Computed values

Formula & Symmetry & System & Theory & Remark & Result \\
\hline
CrBr$_2$(001) slab & #136 & 9.4 Å film & HSE & - & ionization potential 6.26 eV \\
Cs$_2$Al$_2$As$_2$O$_9$ & #2 & P-on-As substitution, 1 in 8 & HSE & - & substitution energy -4.03 eV \\
Ba$_3$NiO$_4$ & #167 & Mn-on-Ni substitution, 1 in 4 & SCAN+rVV10 & - & net spin moment of the cell 11 μB; largest spin moment on one atom 4.169 μB \\
MgZnV$_2$O$_6$ & #38 & - & HSE & doubtful: it includes the strain energy of another functional's geometry & energy of mixing from MgVO3 and ZnVO3 in the Cmcm structure -0.591 meV/atom \\